Calculated properties

Calculations on Sr2Pd4In3Ga (P-4m2) with r2SCAN yield a colour CIELAB (L*) of 87, a colour CIELAB (a*) of -3, a colour CIELAB (b*) of 15 and a colour CIELAB (C*) of 15.

With r2SCAN+rVV10, we obtain for In2Bi (Cmcm) a states at the Fermi level per eV per atom of its element (In 5s) of 0.084, a states at the Fermi level per eV per atom of its element (In 5p) of 0.34, a states at the Fermi level per eV per atom of its element (Bi 6s) of 0.034 and a states at the Fermi level per eV per atom of its element (Bi 6p) of 0.42.

With r2SCAN+rVV10, we obtain for Ta2CTeS (P3m1) a band centre from the Fermi level (filled shells, Te 5p) of -3.60 eV, an electrons per atom (filled shells, S 3p) of 4.5 and a band centre from the Fermi level (filled shells, S 3p) of -3.83 eV.

With r2SCAN+rVV10, we obtain for BaNiSn (C2/m) a calculated band gap with spin-orbit coupling of 0.00 eV.

Calculations on MnFeCo4Ga2 (R-3m) with r2SCAN yield an elastic constant (C11) of 362 GPa, an elastic constant (C12) of 122 GPa, an elastic constant (C13) of 83.6 GPa, an elastic constant (C33) of 392 GPa, an elastic constant (C44) of 83.4 GPa and an elastic constant (C14) of -48.0 GPa.

With r2SCAN, we obtain for ScAs3O9 (Cc) an electron density of states mass of 0.64 m_e, an effective density of conduction states at 300 K of 1.3e+19 per cm³, a distance to the next conduction band of 0.70 eV, a hole mass of 5.8 m_e, a hole density of states mass of 8.2 m_e and an effective density of valence states at 300 K of 5.9e+20 per cm³.

Calculations on TiMnFe2 (P4/mmm) with r2SCAN yield a field gradient Vzz (Ti) of 0.49 ×10²¹ V/m², a field gradient's asymmetry (Ti) of 0.00, a quadrupole coupling size (Ti) of 2.95 MHz, a highest NQR line (Ti) of 0.632 MHz, a field gradient Vzz (Mn) of -0.97 ×10²¹ V/m² and a field gradient's asymmetry (Mn) of 0.00.

With r2SCAN, we obtain for La5Sn2As (I4/mcm) a nearest neighbours (Sn–Sn) of 3.09 Å, a nearest neighbours (La–Sn) of 3.25 Å and a nearest neighbours (La–As) of 3.42 Å.